First-principles data

Formula & Symmetry & Case & Functional & Remark & Result \\
\hline
rhombohedral ordered Mg0.5Cd0.5Sn0.5Si0.5O3 & R3 & neutral vacant Mg site, 70-atom cell & r2SCAN+rVV10 & - & net spin magnetization integrated over the cell 2 μB; largest on-site spin moment 0.119 μB \\
ScAl3N4 & P3m1 & Pb substituting for Al (site 1 of 3), 1 in 12 & PBEsol & doubtful & net spin magnetization integrated over the cell 0.125 μB; largest on-site spin moment 0.018 μB \\
cubic F2 Pb1 & Fm-3m & O-for-F substitution, 1 in 16 & PBE & - & net spin magnetization integrated over the cell 0.999 μB; largest on-site spin moment 0.289 μB \\
rhombohedral Cd1 Cl2 & R-3m & neutral interstitial Cl, 48-atom cell & r2SCAN+D3(BJ)-ATM & - & net spin magnetization integrated over the cell 1 μB; largest on-site spin moment 0.449 μB \\
monoclinic ordered YTa0.5Nb0.5O4 & P2 & N-for-O substitution (site 3 of 4), 12.5% N & mBJ & - & net spin magnetization integrated over the cell 1 μB; largest on-site spin moment 0.540 μB \\
cubic Ge3 N4 & I-43d & neutral F interstitial, 28-atom cell & PBEsol & - & net spin magnetization integrated over the cell 1 μB; largest on-site spin moment 0.090 μB \\
HgBrI & P-4m2 & Cu substituting for Hg (next to 4 Br), 1 in 8 & RPBE+D3 & doubtful: the moment doesn't fit the electron count, so bands are partly filled on this k-mesh & net spin magnetization integrated over the cell 0.833 μB; largest on-site spin moment 0.304 μB \\
hexagonal ordered InSe0.5S0.5 & P-6m2 & Sb-for-Se substitution, 25% Sb & LDA & doubtful & net spin magnetization integrated over the cell 0.296 μB; largest on-site spin moment 0.239 μB \\
alpha-MgSO4 & - & Cu-for-Mg substitution, 16.7% Cu & PBE+D3 & - & net spin magnetization integrated over the cell 1 μB; largest on-site spin moment 0.794 μB \\
B2 KCl & Pm-3m & O substituting for Cl, 1 in 16 & PBEsol & - & net spin magnetization integrated over the cell 0.997 μB; largest on-site spin moment 0.722 μB \\
In2Si2O7 & C2/m & N substituting for O (site 2 of 3), 4.76% N & PBE+D3 & - & net spin magnetization integrated over the cell 1 μB; largest on-site spin moment 0.745 μB \\
Bi1 Mn1 Sb1 Te4 & - & neutral vacant Te site (next to 3 Mn and 3 Sb) in a sheet, 28-atom cell & PBEsol & doubtful: the moment doesn't fit the electron count, so bands are partly filled on this k-mesh & net spin magnetization integrated over the cell 19.56 μB; largest on-site spin moment 4.015 μB \\
tetragonal Cd1 F1 P1 Pb1 & P4/nmm & neutral Pb antisite on the P site, 32-atom cell & HSEsol & doubtful & net spin magnetization integrated over the cell 1 μB \\
B20 CoSi & P213 & Zn-for-Co substitution, 1 in 16 & PBE & doubtful: the moment doesn't fit the electron count, so bands are partly filled on this k-mesh & net spin magnetization integrated over the cell 0.510 μB; largest on-site spin moment 0.050 μB \\
monoclinic Mn1 Te3 Zn2 & Cm & I-for-Te substitution (next to 2 Mn and 2 Zn), 1 in 18 & r2SCAN & doubtful & net spin magnetization integrated over the cell 0.054 μB; largest on-site spin moment 4.309 μB \\
Ga3Al5As4Sb4 & P3m1 & Be substituting for Al (site 4 of 5), 20% Be & PBE+D3(BJ) & doubtful: a missing or small moment may come from starting with too little spin, or none & net spin magnetization integrated over the cell 0.000 μB; largest on-site spin moment 0.000 μB \\